Computed values

formula & system & functional & remark & result \\
\hline
scandium-doped wurtzite AlN (33.3% of cation sites) & zero stress, single Al$_{32}$Sc$_{16}$N$_{48}$ SQS, monodomain state & r²SCAN+rVV10 & - & piezoelectric constant e33 2.52 C/m²; piezoelectric constant e31 -0.75 C/m²; piezoelectric constant e15 -0.24 C/m²; piezoelectric constant e31,f of a clamped film -2.38 C/m² \\
neodymium-doped wurtzite GaN (8.33% of cation sites) & zero stress, single Ga$_{44}$Nd$_{4}$N$_{48}$ SQS, monodomain state & r2SCAN meta-GGA & not checked against measurements & piezoelectric constant e33 0.90 C/m²; piezoelectric constant e31 -0.44 C/m²; piezoelectric constant e15 -0.30 C/m²; piezoelectric constant e31,f of a clamped film -0.72 C/m² \\
polar Pca2₁ Hf$_{0.5}$Zr$_{0.5}$O$_{2}$ containing Nd on 12.5% of cation sites together with compensating O-site vacancies on 3.12% of O sites & fully relaxed (zero stress), one Hf$_{14}$Zr$_{14}$Nd$_{4}$O$_{62}$ SQS realization, single ferroelectric domain, Voigt axes 1 ∥ long lattice vector and 3 ∥ P counted from fluorite & DFT (PBEsol) & not checked against measurements & piezoelectric constant e33 -0.90 C/m²; piezoelectric constant e31 -0.24 C/m²; piezoelectric constant e32 -1.08 C/m²; piezoelectric constant e15 0.19 C/m²; piezoelectric constant e24 0.76 C/m² \\
boron-doped wurtzite GaN (4.17% of cation sites) & (0001) monodomain film, in-plane biaxial strain -3%, a single quasi-random Ga$_{46}$B$_{2}$N$_{48}$ configuration & DFT (PBEsol) & not checked against measurements & piezoelectric constant e33 0.39 C/m²; piezoelectric constant e31 -0.71 C/m²; piezoelectric constant e15 -0.44 C/m²; piezoelectric constant e31,f of a clamped film -0.80 C/m² \\
polar Pca2₁ ZrO$_{2}$ containing Y on 6.25% of cation sites together with compensating O-site vacancies on 1.56% of O sites & biaxially strained (+1%) (001) film, one Zr$_{30}$Y$_{2}$O$_{63}$ special quasi-random supercell, monodomain state, direction 1 the long axis and direction 3 the polar axis, with P measured from fluorite & r2SCAN meta-GGA & not checked against measurements & piezoelectric constant e33 -1.62 C/m²; piezoelectric constant e31 -2.21 C/m²; piezoelectric constant e32 -1.86 C/m²; piezoelectric constant e15 -0.38 C/m²; piezoelectric constant e24 0.62 C/m² \\
wurtzite AlN with Ge on 6.25% of the cation sites and compensating vacancies on 2.08% of the cation sites & stress-free, one quasi-random Al44Ge3N48 cell, single domain & r²SCAN+rVV10 & not checked against measurements & piezoelectric constant e33 1.56 C/m²; piezoelectric constant e31 -0.64 C/m²; piezoelectric constant e15 -0.31 C/m²; piezoelectric constant e31,f of a clamped film -1.09 C/m² \\
wurtzite AlN with Mg on 16.7% of the cation sites and Hf on 16.7% of the cation sites & (0001) film at +3% biaxial strain, one quasi-random Al32Mg8Hf8N48 cell, single domain & r²SCAN+rVV10 & not checked against measurements & piezoelectric constant e33 3.51 C/m²; piezoelectric constant e31 -0.62 C/m²; piezoelectric constant e15 -0.09 C/m²; piezoelectric constant e31,f of a clamped film -3.44 C/m² \\
wurtzite AlN with Ca on 16.7% of the cation sites and Si on 16.7% of the cation sites & (0001) film at +2% biaxial strain, one quasi-random Al32Ca8Si8N48 cell, single domain & DFT (PBEsol) & not checked against measurements & piezoelectric constant e33 1.62 C/m²; piezoelectric constant e31 -0.45 C/m²; piezoelectric constant e15 -0.23 C/m²; piezoelectric constant e31,f of a clamped film -1.10 C/m² \\
wurtzite-type AlN with strontium substituted on 8.33% and silicon on 8.33% of the cation sites & zero stress, single Al$_{40}$Sr$_{4}$Si$_{4}$N$_{48}$ SQS, monodomain state & HSE06 hybrid DFT & not checked against measurements & piezoelectric constant e33 1.27 C/m²; piezoelectric constant e31 -0.45 C/m²; piezoelectric constant e15 -0.40 C/m²; piezoelectric constant e31,f of a clamped film -0.86 C/m² \\
wurtzite Al0.67Sc0.33N with La on 8.33% of the cation sites & (0001) film at -2% biaxial strain, one quasi-random Al28Sc16La4N48 cell, single domain & r2SCAN meta-GGA & not checked against measurements & piezoelectric constant e33 1.86 C/m²; piezoelectric constant e31 -0.65 C/m²; piezoelectric constant e15 -0.58 C/m²; piezoelectric constant e31,f of a clamped film -1.56 C/m² \\
polar orthorhombic (Pca21) Hf0.75Zr0.25O2 with uncompensated vacancies on 1.56% of the O sites & stress-free, one quasi-random Hf24Zr8O63 cell, single domain, axis 1 the long one and 3 along the polarization as counted from fluorite & r²SCAN+rVV10 & not checked against measurements & piezoelectric constant e33 -1.62 C/m²; piezoelectric constant e31 -1.52 C/m²; piezoelectric constant e32 -1.54 C/m²; piezoelectric constant e15 -0.22 C/m²; piezoelectric constant e24 0.66 C/m² \\
wurtzite-type AlN with magnesium substituted on 25% and tantalum on 12.5% of the cation sites & (0001) monodomain film, in-plane biaxial strain -2%, a single quasi-random Al$_{30}$Mg$_{12}$Ta$_{6}$N$_{48}$ configuration & DFT-LDA & not checked against measurements & piezoelectric constant e33 1.70 C/m²; piezoelectric constant e31 -0.70 C/m²; piezoelectric constant e15 -0.48 C/m²; piezoelectric constant e31,f of a clamped film -1.43 C/m² \\
polar orthorhombic (Pca21) HfO2 with Si on 6.25% of the cation sites & stress-free, one quasi-random Hf30Si2O64 cell, single domain, axis 1 the long one and 3 along the polarization as counted from fluorite & DFT-LDA & not checked against measurements & piezoelectric constant e33 -1.78 C/m²; piezoelectric constant e31 -2.01 C/m²; piezoelectric constant e32 -1.57 C/m²; piezoelectric constant e15 -0.44 C/m²; piezoelectric constant e24 1.04 C/m² \\
beryllium-doped wurtzite ZnO (25% of cation sites) & (0001) monodomain film, in-plane biaxial strain -1%, a single quasi-random Zn$_{36}$Be$_{12}$O$_{48}$ configuration & DFT-LDA & not checked against measurements & piezoelectric constant e33 1.00 C/m²; piezoelectric constant e31 -0.70 C/m²; piezoelectric constant e15 -0.51 C/m²; piezoelectric constant e31,f of a clamped film -1.14 C/m² \\
wurtzite GaN with Y on 8.33% of the cation sites & (0001) film at 0% biaxial strain, one quasi-random Ga44Y4N48 cell, single domain & r2SCAN meta-GGA & not checked against measurements & piezoelectric constant e33 1.06 C/m²; piezoelectric constant e31 -0.48 C/m²; piezoelectric constant e15 -0.29 C/m²; piezoelectric constant e31,f of a clamped film -0.82 C/m² \\
polar orthorhombic (Pca21) ZrO2 with La on 12.5% of the cation sites, Ti on 6.25% of the cation sites and compensating vacancies on 3.12% of the O sites & stress-free, one quasi-random Zr26La4Ti2O62 cell, single domain, axis 1 the long one and 3 along the polarization as counted from fluorite & r²SCAN+rVV10 & not checked against measurements; the polar phase is strongly distorted; functionals disagree widely & piezoelectric constant e33 -0.15 C/m² \\
polar orthorhombic (Pca21) Hf0.5Zr0.5O2 with Sm on 6.25% of the cation sites and compensating vacancies on 1.56% of the O sites & stress-free, one quasi-random Hf15Zr15Sm2O63 cell, single domain, axis 1 the long one and 3 along the polarization as counted from fluorite & r2SCAN meta-GGA & not checked against measurements & piezoelectric constant e33 -1.39 C/m²; piezoelectric constant e31 -1.68 C/m²; piezoelectric constant e32 -1.66 C/m²; piezoelectric constant e15 -0.28 C/m²; piezoelectric constant e24 0.64 C/m² \\
wurtzite GaN with Mg on 8.33% of the cation sites and Hf on 8.33% of the cation sites & (0001) film at +2% biaxial strain, one quasi-random Ga40Mg4Hf4N48 cell, single domain & r²SCAN+rVV10 & not checked against measurements & piezoelectric constant e33 1.59 C/m²; piezoelectric constant e31 -0.33 C/m²; piezoelectric constant e15 -0.19 C/m²; piezoelectric constant e31,f of a clamped film -0.88 C/m² \\
polar Pca2₁ phase of ZrO$_{2}$ with 12.5 cat.% Ce & biaxially strained (-2%) (001) film, one Zr$_{28}$Ce$_{4}$O$_{64}$ special quasi-random supercell, monodomain state, direction 1 the long axis and direction 3 the polar axis, with P measured from fluorite & r2SCAN meta-GGA & not checked against measurements & piezoelectric constant e33 -0.81 C/m²; piezoelectric constant e31 -0.70 C/m²; piezoelectric constant e32 -1.77 C/m²; piezoelectric constant e15 0.01 C/m²; piezoelectric constant e24 0.85 C/m² \\
wurtzite AlN with In on 8.33% of the cation sites and Lu on 8.33% of the cation sites & stress-free, one quasi-random Al40In4Lu4N48 cell, single domain & DFT-LDA & not checked against measurements & piezoelectric constant e33 1.67 C/m²; piezoelectric constant e31 -0.67 C/m²; piezoelectric constant e15 -0.37 C/m²; piezoelectric constant e31,f of a clamped film -1.28 C/m² \\
polar Pca2₁ phase of ZrO$_{2}$ with 6.25 cat.% In and 6.25 cat.% Nb & fully relaxed (zero stress), one Zr$_{28}$In$_{2}$Nb$_{2}$O$_{64}$ SQS realization, single ferroelectric domain, Voigt axes 1 ∥ long lattice vector and 3 ∥ P counted from fluorite & r²SCAN+rVV10 & not checked against measurements & piezoelectric constant e33 -1.72 C/m²; piezoelectric constant e31 -2.09 C/m²; piezoelectric constant e32 -1.95 C/m²; piezoelectric constant e15 -0.29 C/m²; piezoelectric constant e24 0.75 C/m² \\
gallium-doped wurtzite Al$_{0.67}$Sc$_{0.33}$N (8.33% of cation sites) & (0001) monodomain film, in-plane biaxial strain 0%, a single quasi-random Al$_{28}$Sc$_{16}$Ga$_{4}$N$_{48}$ configuration & DFT (PBEsol) & not checked against measurements & piezoelectric constant e33 2.59 C/m²; piezoelectric constant e31 -0.75 C/m²; piezoelectric constant e15 -0.26 C/m²; piezoelectric constant e31,f of a clamped film -2.54 C/m² \\
indium-doped wurtzite AlN (33.3% of cation sites) & (0001) monodomain film, in-plane biaxial strain -1%, a single quasi-random Al$_{32}$In$_{16}$N$_{48}$ configuration & r²SCAN+rVV10 & not checked against measurements & piezoelectric constant e33 1.15 C/m²; piezoelectric constant e31 -0.66 C/m²; piezoelectric constant e15 -0.46 C/m²; piezoelectric constant e31,f of a clamped film -1.01 C/m² \\
polar Pca2₁ phase of ZrO$_{2}$ with 6.25 cat.% Y and 6.25 cat.% Ta & biaxially strained (+2%) (001) film, one Zr$_{28}$Y$_{2}$Ta$_{2}$O$_{64}$ special quasi-random supercell, monodomain state, direction 1 the long axis and direction 3 the polar axis, with P measured from fluorite & DFT (PBEsol) & not checked against measurements & piezoelectric constant e33 -2.25 C/m²; piezoelectric constant e31 -3.11 C/m²; piezoelectric constant e32 -2.17 C/m²; piezoelectric constant e15 -0.59 C/m²; piezoelectric constant e24 0.60 C/m² \\